{"compound": "Al8O14Si", "space_group": "No. 26", "method": "r2SCAN", "calculated Kane parameter Ep for the transition across the lowest direct bandgap [eV]": 0.03}
{"compound": "orthorhombic CaHfO3", "space_group": "Pnma", "method": "r2SCAN", "calculated Kane parameter Ep for the transition across the lowest direct bandgap [eV]": 0.59}
{"compound": "Ba2Lu2O5", "space_group": "No. 46", "method": "r2SCAN", "calculated Kane parameter Ep for the transition across the lowest direct bandgap [eV]": 0.14}
{"compound": "LaOSe", "space_group": "No. 64", "method": "r2SCAN", "calculated Kane parameter Ep for the transition across the lowest direct bandgap [eV]": 0.12}
{"compound": "Ti3SnO8", "space_group": "P2", "method": "r2SCAN", "calculated Kane parameter Ep for the transition across the lowest direct bandgap [eV]": 0.00}
{"compound": "Zn3BeS4", "space_group": "R3m", "method": "r2SCAN", "calculated Kane parameter Ep for the transition across the lowest direct bandgap [eV]": 6.94}
{"compound": "CuAu-I AlAs2Ga", "method": "r2SCAN", "calculated Kane parameter Ep for the transition across the lowest direct bandgap [eV]": 8.58}
{"compound": "CaLu2O4", "space_group": "No. 63", "system": "gap: own, wavelength: 589, thickness: 500", "method": "r2SCAN", "calculated Kane parameter Ep for the transition across the lowest direct bandgap [eV]": 0.00}
{"compound": "InScSe2", "space_group": "No. 166", "method": "r2SCAN", "calculated Kane parameter Ep for the transition across the lowest direct bandgap [eV]": 0.04}
{"compound": "hexagonal perovskite H3MgRb", "method": "r2SCAN", "calculated Kane parameter Ep for the transition across the lowest direct bandgap [eV]": 0.00}
{"compound": "CuO8W2Zn", "space_group": "No. 1", "system": "gap: HSE06, wavelength: 589, thickness: 100", "method": "r²SCAN+U", "calculated Kane parameter Ep for the transition across the lowest direct bandgap [eV]": 0.01}
{"compound": "Ni3O9Sr4", "space_group": "No. 150", "method": "r²SCAN+U", "calculated Kane parameter Ep for the transition across the lowest direct bandgap [eV]": 0.01, "calculated absorption onset offset E_onset − Eg [eV]": 0.15, "Δn at 589 nm": 0.289, "refractive index at 589 nm": 2.84}